Computed values

formula, case, method, remark, mean energy of the second-lowest Hf d level in the conduction band above the valence band edge [eV], bottom of the second-lowest Hf d level in the conduction band above the valence band edge [eV], "top of the next-to-lowest Hf d band inside the conduction band, referenced to the VBM [eV]", filling of the second-lowest hafnium d level in the conduction band [%], Hf character of the second-lowest Hf d resonance in the conduction band [%]
rutile GeO2 (P42/mnm) with Hf on 4.17% of the Ge sites (1.5×10²¹ cm⁻³), "periodic array of neutral dopants, at the undoped r2SCAN lattice, no spin-orbit coupling", TASK on r2SCAN geometries, not checked against measurements, 6.39, 6.12, 6.70, 0.0, 35